amorphous SiO₂ with 4.1 OH/nm², reaction O-H* + Ru(EtCp)2 → O-Ru(EtCp)* + EtCpH (Ru(EtCp)2 = bis(ethylcyclopentadienyl)ruthenium) at a full inhibitor layer of pivalic acid (bound by tBuCOOH + OH* → C5H9O2* + H2O; 2.8 per nm²), less one molecule per cell,, surface cell area 1.45 nm², p = 10 Pa; transition-state theory on rev-vdW-DF2//r²SCAN+rVV10 (remark: not checked against measurements; an unconfirmed saddle; one patch of a glass that a learned potential made; the slab has a lower form; with estimated vibrations); Arrhenius activation energy of the reaction from the adsorbed state (250 °C) 2.09 eV; log10 of the rate constant of the reaction from the adsorbed state in s⁻¹ (250 °C) -9.0; log10 of the reverse rate constant in s⁻¹ (250 °C) 7.4; log10 of the reaction probability per collision (250 °C) -21.0